Computed values

harmonic transition-state theory on rev-vdW-DF2 gives the reaction Zr(CH3)2Cp2* → Zr(cyclo[CCHCHCHCH])(CH3)2(Cp)* + H* on Si-terminated ZrSi2(021) (axes c < a < b) (remark: this method missed its lab check on barriers; a lower path, on which other bonds change too, may exist) a log10 of the forward rate constant in s⁻¹ (200 °C) of 1.1, a log10 of the forward rate constant in s⁻¹ (300 °C) of 3.0, a log10 of the forward rate constant in s⁻¹ (400 °C) of 4.2, a log10 of the backward rate constant in s⁻¹ (300 °C, per site at unit coverages) of -3.2 and a log10 of the reaction probability per collision from the gas (300 °C) of -5.3.

r2SCAN gives Cu at the Σ9 symmetric tilt boundary with GB plane (114) and tilt axis [11̄0] in bcc W (W substitutional site, 2.0 Å off the boundary plane, 1 solute/0.85 nm²) (remark: this method missed its lab check) a segregation energy from a substitutional site in bulk W (negative if bound) of -0.53 eV.

r2SCAN-D4//ωB97X-D3(BJ) gives the Ta(CH₃)₃Cl₂···CH₃OH precursor complex on the gas-phase protolysis pathway to Ta(CH₃O)(CH₃)₃Cl + HCl (spin multiplicity 1) (remark: not checked against measurements) an enthalpy at 298 K relative to the separated reactants of -29.8 kJ/mol.

r2SCAN+rVV10 on rev-vdW-DF2 geometries gives an ordered monolayer of the phosphonic acid C12H24F3O3P (R-PO(OH)2 → RPO3H* + H*, R = 12,12,12-trifluorododecyl, H* on a surface anion) on clean rutile SnO₂(110) slab (surface density 3.11 molecules per nm², 2 in each cell) (remark: not checked against measurements; sensitive to the slab's thickness; a proton has passed between the heads, so the equation gives their average form) a reaction energy per molecule (from the uncoated surface and the gas, negative if favourable) of -4.68 eV.

HSE06 gives H_i in the interfacial region of HfO₂ on Si(001) (0.6 Å into the a-HfO₂ layer from interface 2 with the lower (001) face of Si, bonds to 1 O when charged +1, to 1 Si when charged -1) (remark: one site in one model; this method missed its lab check) an effective correlation energy U (charge 0) of -1.77 eV.

DD-r2SCAN predicts that a substitutional zinc impurity at the gallium site complexed with a substitutional beryllium impurity at the gallium site (Zn(Ga)–Be(Ga)) in β-Ga₂O₃ (space group C2/m) (lowest-energy configuration for each charge state) (remark: the pair may not be bound; not checked against measurements) has a lowest principal value of the elastic dipole (positive if it expands the crystal) (charge -2, Fermi level at the valence band top) of -5.0 eV, a middle principal value of the elastic dipole (positive if it expands the crystal) (charge -2, Fermi level at the valence band top) of -2.8 eV and a highest principal value of the elastic dipole (positive if it expands the crystal) (charge -2, Fermi level at the valence band top) of -1.5 eV.

rev-vdW-DF2 predicts that atomic Cl on the Si-terminated C49-TiSi2(021) surface (axes a < c < b, 1.2 Cl atoms/nm², most stable site) (remark: the real surface would probably be partly covered by its own adatoms) has a largest displacement of a host atom of 0.32 Å and a strain energy of the host lattice of 0.20 eV.

rev-vdW-DF2 gives the reaction Ru(tmm)(CO)3* → Ru(CO)3* + tmm* on Ru(10-15) precovered with 2.4 tmm per nm² (1.69 nm² cell, tmm: trimethylenemethane) (remark: this method missed its lab check on clean surfaces' barriers; the barrier may be far too high, as the path may not begin at the reactant's lowest pose; the clean surface's value is doubtful) an energy of the transition state less that on the clean surface, both relative to the gas of 1.89 eV.

HISS predicts that an interstitial hydrogen atom complexed with a substitutional hafnium impurity at the aluminum site (Hᵢ–Hf(Al)) in corundum (Al₂O₃) (total magnetic moment 0 μB for q = 0 and 1 μB for q = -1) (remark: such values missed their lab check) has a vertical emission energy if radiative (electron capture at charge 0) of 0.08 eV, a vertical photoionization energy (electron release from charge -1) of 2.39 eV, a vertical emission energy if radiative (hole capture at charge -1) of 7.05 eV and a vertical photoionization energy (hole release from charge 0) of 9.36 eV.

PBEsol gives diffusion of the pair of substitutional W and a vacancy on Cu sites along the (211) twin boundary in θ-CuAl2 (remark: not checked against measurements; the defect's lowest form includes an antisite, and might come apart) a segregation energy from the same defect in bulk CuAl2 (negative if bound) of -1.18 eV.

r2SCAN predicts that an In atom (bonded to 5 O; to 6 O without the defect; 3.42 Å from the defect) at an O vacancy (charge +2; the missing O was bonded to 3 In; nearest metals In at 2.2 Å, In at 2.3 Å, In at 2.4 Å, In at 3.1 Å and In at 3.2 Å) in a-In₂O₃ (remark: not checked against measurements; a learned potential made the glass; without the cell's charged background, about 0.2 eV higher per unit of positive charge; with the core hole its sign may differ) has an initial-state In 1s binding-energy shift (relative to its element's mean in the defect-free film) of -0.02 eV and an initial-state In 1s binding-energy shift (relative to the same atom without the defect) of 0.15 eV.

LC-ωPBE-D3(BJ)/SMD//B3LYP-D4 gives Si–C bond scission by water in the low-k SiOCH cluster model Si(CH₃)(OH)₂–CH₃ under aqueous conditions (3 further explicit H2O molecules, in water alone, dissociative path) (remark: this method missed its lab check) a Gibbs energy barrier at 25 °C (largest rise from the reactants or any minimum reached first) of 203.0 kJ/mol and a log10 of the Eyring rate per bond in s⁻¹ (25 °C, in pure water) of -22.8.

r2SCAN gives an O atom (bonded to 2 In and 1 Ga; 3.53 Å from the defect) at interstitial H (charge -1; as H on metal; nearest metals Ga at 1.7 Å, In at 1.9 Å, Ga at 3.0 Å, In at 3.2 Å and In at 3.4 Å) in amorphous oxide of In and Ga in the atomic ratio 2:1 (remark: such values missed their lab check; a learned potential made the glass; the structure isn't a minimum in HSE06; usually not the lowest form at this charge) a quadrupole coupling C_Q of ¹⁷O of 4.64 MHz and a field-gradient asymmetry η of 0.43.

r2SCAN+rVV10 predicts that the reaction Ge-S + H2 → Ge-H + H-S of one molecule with one Ge-S bond in amorphous GeS2 (at one 2.26 Å bond picked as typical, with the attacked Ge bonded to 4 S, and the leaving S to 2 Ge at an angle of 83° to the bond, before the molecule comes) (remark: a learned potential made the glass) has a Bader charge of the attacked Ge of 1.40 e and a Bader charge of the leaving S of -0.69 e.

r2SCAN+rVV10 on r2SCAN geometries predicts that an isolated W atom dissolved in bond-switching-generated amorphous SiO₂ of standard density (charge state +3, E_F at midgap, averaged over the lowest-energy site of each cell) (remark: not checked against measurements; the glass is a bond-switching model) has a solution energy (against bulk W) of 9.42 eV and a solution energy (against a free W atom) of 1.07 eV.

r2SCAN gives the gallium vacancy complexed with a substitutional aluminum impurity at the gallium site (V(Ga)–Al(Ga)) in wurtzite GaN (charge -1, C1 symmetry, local vibrational mode: the 5th highest of 5, in a phonon gap) (remark: its lab check passed, but had no case like this) a harmonic wavenumber of 389 cm-1.